DFT results

1. 4H-SiC in P6$_{3}$mc, No. 186, (Ti$_\text{Si}$ + O$_\text{C}$) complex, 4H polytype, charge +1, spin 1/2, on the hexagonal site of C and the quasi-cubic site of Si, about Cs symmetry, nucleus: Si with 3 C at 1.83 to 1.86 Å and 1 O at 1.92 Å, 3.04 Å from the atom with the most spin: PBEsol on HSE06 geometries (remark: the isotropic part lacks core polarization) ²⁹Si a$_{iso}$ -11.2 MHz, anisotropic ²⁹Si hyperfine constant b (A∥ = a + 2b) 0.49 MHz